Q: What does GGA-PBEsol give for C substituting for P in Ga3PAs2 (P3m1) (1 in 4)?
A: The length of lattice vector a is 3.882 Å, the c-axis lattice parameter is 9.616 Å, the mean dopant-site bond length (CN = 4) is 2.044 Å and the relative change in mean atomic volume is -4.055 %.

Q: What does rVV10 give for Ge3Sb2Se6 (R3m)?
A: The length of lattice vector a is 4.031 Å and the c-axis lattice parameter is 61.96 Å.